{"formula": "VTaSi", "sg": "P4/nmm, no. 129", "case": "on the lattice of HfTaSi", "xc": "r²SCAN", "average nearest-neighbor distance ⟨d_NN⟩ [Å]": 2.674, "⟨d⟩ from the V site to its 5 NNs [Å]": 2.728}
{"formula": "Rb2Ag2TiSe4", "sg": "C222, no. 21", "xc": "rMS-RPBEl", "hole conductivity effective mass (directional harmonic mean) [m0]": 0.698}